Task: estimate the DFT (r2SCAN) result for a Co-for-Ga substitution in TlSe-type In0.5Ga0.5Te in I4/mcm, no. 140 (substitution level 1/8).
Answer: length of lattice vector a 8.404 Å, c 6.831 Å, mean dopant–neighbour distance over the 4 closest atoms 2.620 Å and change in cell volume per atom -2.602 %

Q: What does r²SCAN+rVV10 give for a Fe-for-Pt substitution (site 2 of 2) in triclinic Pt4SnS10 in P-1, no. 2 (substitution level 1/8)?
A: The length of lattice vector a is 3.553 Å, the unit cell dimension b is 8.248 Å, the c is 10.79 Å, the mean dopant–neighbour distance over the 6 closest atoms is 2.328 Å and the change in cell volume per atom is -0.697 %.

Task: estimate the DFT (r2SCAN) result for a Nb-for-vanadium substitution in orthorhombic V2CaO5 in Pmmn, no. 59 (with 25% niobium) (remark: not the ground state).
Answer: length of lattice vector a 3.651 Å, unit cell dimension b 11.46 Å, c 4.899 Å, ⟨d_NN⟩ at the dopant site 1.785 Å and change in cell volume per atom 2.536 %

Task: estimate the DFT (r2SCAN) result for tetragonal ZnPd4Pt4 in I4/mmm, no. 139.
Answer: length of lattice vector a 8.268 Å, c 3.936 Å, density 15.70 g/cm^3, average nearest-neighbour interatomic distance 2.719 Å and minimum atomic pair distance r_min 2.712 Å